{"formula": "ordered Cs0.25K0.5Na0.25Ge0.5Si0.5(010)", "sg": "#62", "xc": "r2SCAN", "remark": "may be polar", "E_surf [J m-2]": 0.33}
{"formula": "Nb6Mn6ZnGaSi4(20-1)", "sg": "#12", "xc": "r2SCAN", "E_surf [J m-2]": 2.31}
{"formula": "ordered Cs2SbI0.5BrCl4.5(213)", "sg": "#119", "xc": "r2SCAN", "E_surf [J m-2]": 0.11}
{"formula": "Mn4Al11(02-1)", "sg": "#2", "xc": "r2SCAN", "E_surf [J m-2]": 1.54}
{"formula": "HfCo2Be(100)", "sg": "#225", "xc": "r2SCAN", "E_surf [J m-2]": 2.31}
{"formula": "Li3MoO4(OH)", "sg": "#2", "case": "(11-1) slab", "xc": "r2SCAN", "E_surf [J m-2]": 0.39}
{"formula": "As2TeSeS", "sg": "P21/c", "case": "(010) surface", "xc": "r2SCAN+rVV10", "E_surf [J m-2]": 0.19}
{"formula": "Na2Cd3S6(001)", "sg": "#5", "xc": "r2SCAN+rVV10", "E_surf [J m-2]": 0.24}
{"formula": "Mn2IrPt(111)", "sg": "#123", "xc": "r2SCAN", "E_surf [J m-2]": 2.05}
{"formula": "SrNdCrRuO6(100)", "sg": "#4", "xc": "r2SCAN", "E_surf [J m-2]": 1.38}
{"formula": "TmB12C2", "sg": "Imma", "case": "(101) surface", "xc": "r2SCAN", "E_surf [J m-2]": 2.07}
{"formula": "C2S (Ca2SiO4)", "sg": "#123", "case": "(001) slab", "xc": "r2SCAN", "E_surf [J m-2]": 0.89}
{"formula": "Li2Hf2IrPtAlSn(10-1)", "sg": "#9", "xc": "r2SCAN", "remark": "may be polar", "E_surf [J m-2]": 1.69}
{"formula": "CrTc2O2F7(101)", "sg": "#15", "xc": "r2SCAN+U", "E_surf [J m-2]": 0.85}
{"formula": "BeWN2(0001)", "sg": "#186", "xc": "r2SCAN", "remark": "may be polar", "E_surf [J m-2]": 2.37}
{"formula": "ThMnCoSn2(110)", "sg": "#129", "xc": "r2SCAN", "E_surf [J m-2]": 1.14}
{"formula": "TaMn6Pd", "sg": "Amm2", "case": "(113) surface", "xc": "r2SCAN", "E_surf [J m-2]": 1.89}
{"formula": "Y2Mn3Ga(10-17)", "sg": "#166", "xc": "r2SCAN", "E_surf [J m-2]": 1.33}
{"formula": "TiTaB4(10-12)", "sg": "#191", "xc": "r2SCAN", "E_surf [J m-2]": 2.45}
{"formula": "wurtzite silver(I) bromide(11-20)", "sg": "#186", "xc": "r2SCAN", "E_surf [J m-2]": 0.10}
{"formula": "CuNiGeO4", "sg": "Imma", "case": "(001) surface", "xc": "r2SCAN+U", "remark": "may be polar", "E_surf [J m-2]": 1.33}
{"formula": "WRh", "sg": "Pmma", "case": "(011) surface", "xc": "r2SCAN", "E_surf [J m-2]": 2.81}
{"formula": "Ca5P3(001)", "sg": "#62", "xc": "r2SCAN+rVV10", "E_surf [J m-2]": 0.84}
{"formula": "ZrTi3CrMn3Fe4(110)", "sg": "#8", "xc": "r2SCAN", "E_surf [J m-2]": 2.29}
{"formula": "TaFe4P2", "sg": "P42/mnm", "case": "(110) surface", "xc": "r2SCAN", "E_surf [J m-2]": 1.93}
{"formula": "SrNiPd4(10-11)", "sg": "#187", "xc": "r2SCAN", "E_surf [J m-2]": 1.38}
{"formula": "Na2NiCoO4", "sg": "P2/m", "case": "(111) surface", "xc": "r2SCAN", "E_surf [J m-2]": 0.81}
{"formula": "CdSbAs(010)", "sg": "#24", "xc": "r2SCAN+rVV10", "E_surf [J m-2]": 0.62}
{"formula": "Ca2Ru2O7(110)", "sg": "#227", "xc": "r2SCAN", "E_surf [J m-2]": 1.39}
{"formula": "CoMn2Br6", "sg": "Pnnm", "case": "(013) surface", "xc": "r2SCAN+rVV10", "E_surf [J m-2]": 0.26}
{"formula": "VAsO5", "sg": "P1", "case": "(001) surface", "xc": "r2SCAN", "remark": "may be polar", "E_surf [J m-2]": 0.27}
{"formula": "V2GaC(20-21)", "sg": "#194", "xc": "r2SCAN", "E_surf [J m-2]": 2.24}